Relaxed structures from a DFT study of Hf on Zr's site at the coherent twin boundary through the cations on (111) in ZrN (Fm-3m)

They can include metastable forms and reference structures, such as a clean host or a free molecule. Learned potentials proposed many of the starting structures, and made any amorphous part.

A guest at one site (HfN126Zr125), relaxed in r2SCAN:
252
Lattice="9.7285 0 0 -4.8643 8.4252 0 0 0 37.2119" pbc="T T T"
Hf 1.621 0.936 1.273
Zr 4.873 0.936 1.275
Zr 8.099 0.936 1.275
Zr 6.486 3.745 1.27
Zr -0.004 3.752 1.275
Zr 3.247 3.752 1.275
Zr -1.617 6.546 1.275
Zr 4.86 6.546 1.275
Zr 1.621 6.553 1.275
N 0.027 1.857 2.562
N 3.216 1.857 2.562
N 6.486 1.875 2.588
N -1.624 4.679 2.588
N 1.621 4.678 2.586
N 4.867 4.679 2.588
N -3.243 7.521 2.562
N -0.002 7.49 2.586
N 3.245 7.49 2.586
Zr 3.244 0 3.913
Zr 9.728 0 3.913
Zr -1.616 2.806 3.901
Zr 1.621 2.809 3.913
Zr 4.859 2.806 3.901
Zr -3.243 5.622 3.901
Zr 0.003 5.618 3.904
Zr 3.24 5.618 3.904
Zr 1.621 8.422 3.904
N 1.621 0.936 5.257
N 4.868 0.938 5.257
N 8.103 0.938 5.257
N -0.004 3.747 5.257
N 3.246 3.747 5.257
N 6.486 3.745 5.251
N -1.621 6.549 5.257
N 4.864 6.549 5.257
N 1.621 6.553 5.26
Zr 0.002 1.871 6.564
Zr 3.241 1.871 6.564
Zr 6.486 1.87 6.565
Zr -1.62 4.682 6.565
Zr 1.621 4.678 6.564
Zr 4.863 4.682 6.565
Zr -3.243 7.492 6.564
Zr -0.002 7.49 6.564
Zr 3.245 7.49 6.564
N 0 0 7.846
N 3.243 0 7.846
N 6.486 0 7.845
N -1.621 2.808 7.842
N 1.621 2.809 7.846
N 4.864 2.808 7.842
N -3.243 5.617 7.842
N 0 5.617 7.845
N 3.243 5.617 7.845
Zr 1.621 0.936 9.247
Zr 4.864 0.936 9.247
Zr 8.107 0.936 9.247
Zr 0 3.745 9.247
Zr 3.243 3.745 9.247
Zr 6.486 3.745 9.246
Zr -1.621 6.553 9.247
Zr 1.621 6.553 9.246
Zr 4.864 6.553 9.247
N 0 0 10.649
N 3.243 0 10.649
N 6.486 0 10.649
N -1.622 2.809 10.648
N 1.621 2.808 10.649
N 4.865 2.809 10.648
N -3.243 5.616 10.648
N 0 5.617 10.649
N 3.243 5.617 10.649
Zr 0 1.872 11.928
Zr 3.243 1.872 11.928
Zr 6.486 1.872 11.928
Zr -1.621 4.681 11.928
Zr 1.621 4.681 11.927
Zr 4.864 4.681 11.928
Zr -3.243 7.489 11.928
Zr 0 7.489 11.927
Zr 3.243 7.489 11.927
N 1.621 0.936 13.237
N 4.864 0.936 13.237
N 8.107 0.936 13.237
N 0 3.745 13.237
N 3.243 3.745 13.237
N 6.486 3.745 13.236
N -1.621 6.553 13.237
N 1.621 6.553 13.237
N 4.864 6.553 13.237
Zr 0 0 14.589
Zr 3.243 0 14.589
Zr 6.486 0 14.588
Zr -1.622 2.808 14.589
Zr 1.621 2.808 14.589
Zr 4.864 2.808 14.589
Zr -3.243 5.617 14.589
Zr 0 5.617 14.588
Zr 3.243 5.617 14.588
N 0 1.872 15.909
N 3.243 1.872 15.909
N 6.486 1.872 15.91
N -1.621 4.681 15.91
N 1.621 4.681 15.909
N 4.864 4.681 15.91
N -3.243 7.489 15.909
N 0 7.489 15.909
N 3.242 7.489 15.909
Zr 1.621 0.936 17.221
Zr 4.864 0.936 17.222
Zr 8.108 0.936 17.222
Zr 0 3.744 17.222
Zr 3.243 3.744 17.222
Zr 6.486 3.745 17.222
Zr -1.622 6.553 17.222
Zr 1.621 6.553 17.222
Zr 4.864 6.553 17.222
N 0 0 18.551
N 3.243 0 18.551
N 6.486 0 18.55
N -1.621 2.808 18.551
N 1.621 2.808 18.551
N 4.864 2.808 18.551
N -3.243 5.617 18.551
N 0 5.617 18.55
N 3.243 5.617 18.55
Zr 0 1.872 19.88
Zr 3.243 1.872 19.88
Zr 6.486 1.872 19.88
Zr -1.621 4.681 19.88
Zr 1.621 4.681 19.88
Zr 4.864 4.681 19.88
Zr -3.243 7.489 19.88
Zr 0 7.489 19.88
Zr 3.243 7.489 19.88
N 1.621 0.936 21.192
N 4.864 0.936 21.192
N 8.107 0.936 21.192
N 0 3.745 21.192
N 3.243 3.745 21.192
N 6.486 3.745 21.192
N -1.621 6.553 21.192
N 1.621 6.553 21.193
N 4.864 6.553 21.192
Zr 0 0 22.513
Zr 3.243 0 22.513
Zr 6.486 0.001 22.513
Zr -1.621 2.808 22.513
Zr 1.621 2.808 22.513
Zr 4.864 2.808 22.513
Zr -3.243 5.617 22.513
Zr 0 5.617 22.513
Zr 3.243 5.617 22.513
N 0 1.872 23.865
N 3.243 1.872 23.865
N 6.486 1.872 23.865
N -1.621 4.681 23.865
N 1.621 4.681 23.865
N 4.864 4.681 23.865
N -3.243 7.489 23.865
N 0 7.489 23.865
N 3.243 7.489 23.865
Zr 1.621 0.936 25.174
Zr 4.864 0.936 25.174
Zr 8.107 0.936 25.174
Zr 0 3.744 25.174
Zr 3.243 3.744 25.174
Zr 6.486 3.745 25.173
Zr -1.621 6.553 25.174
Zr 1.621 6.553 25.174
Zr 4.864 6.553 25.174
N 0 0 26.453
N 3.243 0 26.453
N 6.486 0 26.454
N -1.622 2.808 26.454
N 1.621 2.808 26.453
N 4.864 2.808 26.454
N -3.243 5.617 26.454
N 0 5.617 26.454
N 3.243 5.617 26.454
Zr 0 1.872 27.855
Zr 3.243 1.872 27.855
Zr 6.486 1.872 27.856
Zr -1.621 4.681 27.856
Zr 1.621 4.681 27.855
Zr 4.864 4.681 27.856
Zr -3.243 7.489 27.855
Zr 0 7.489 27.855
Zr 3.243 7.489 27.855
N 0.001 0 29.257
N 3.242 0 29.257
N 6.486 0 29.257
N -1.621 2.808 29.258
N 1.621 2.808 29.257
N 4.864 2.808 29.258
N -3.243 5.617 29.258
N 0 5.617 29.257
N 3.243 5.617 29.257
Zr 1.621 0.936 30.539
Zr 4.864 0.935 30.536
Zr 8.107 0.935 30.536
Zr 0.001 3.745 30.536
Zr 3.242 3.745 30.536
Zr 6.486 3.745 30.535
Zr -1.62 6.553 30.536
Zr 1.621 6.553 30.539
Zr 4.863 6.553 30.536
N -0.001 1.873 31.844
N 3.244 1.873 31.844
N 6.486 1.874 31.846
N -1.623 4.68 31.846
N 1.621 4.68 31.847
N 4.866 4.68 31.846
N -3.243 7.488 31.844
N -0.001 7.489 31.847
N 3.243 7.489 31.847
Zr 0 0 33.198
Zr 3.243 0 33.198
Zr 6.486 0 33.199
Zr -1.618 2.806 33.198
Zr 1.621 2.808 33.198
Zr 4.861 2.806 33.198
Zr -3.243 5.621 33.198
Zr 0 5.617 33.199
Zr 3.243 5.617 33.199
N 1.621 0.936 34.518
N 4.866 0.935 34.518
N 8.105 0.935 34.518
N 0 3.747 34.518
N 3.243 3.747 34.518
N 6.486 3.745 34.513
N -1.62 6.552 34.518
N 1.621 6.553 34.523
N 4.863 6.552 34.518
Zr -0.003 1.874 35.823
Zr 3.246 1.874 35.823
Zr 6.486 1.873 35.831
Zr -1.622 4.68 35.831
Zr 1.621 4.679 35.833
Zr 4.865 4.68 35.831
Zr -3.243 7.485 35.823
Zr -0.002 7.49 35.833
Zr 3.245 7.49 35.833
N 0.027 0.016 37.178
N 3.216 0.016 37.178
N -1.619 2.807 37.157
N 1.621 2.777 37.178
N 4.862 2.807 37.157
N -3.243 5.62 37.157
N 0.001 5.618 37.156
N 3.241 5.618 37.156
N 1.621 8.424 37.156
